Calculated properties

CdO (#136)
functional: a calculation of effective masses (r²SCAN on HSE06's structure, without spin-orbit coupling)
minimum energy separation to the next conduction band for states near the CBM: 4.18 eV

Li2TiO3 (#12)
functional: HSE06
remark: without LO-TO splitting
maximum zone-center phonon frequency (no LO-TO splitting): 692 cm-1

MgZr2N3 (#12)
functional: PBEsol
magnetization M: 0.00 μB per atom

ScInOBr2 (#63)
functional: r²SCAN+rVV10 with independent particles and HSE06's gap
high-frequency dielectric constant ε∞ in the independent-particle approximation: 4.95
V-number: 10.8
polarization anisotropy of the absorption onset: 0.36 eV
maximum theoretical power conversion efficiency (PCE) of a solar absorber layer 500 nm thick: 4.5 %
optical absorption coefficient α at 589 nm: 0.00 per μm